| formula | symmetry | method | workfunction [eV] |
|---|---|---|---|
| trigonal Bi₃Te₂Se(0001) | P-3m1 | r2SCAN+D4 | 4.5 |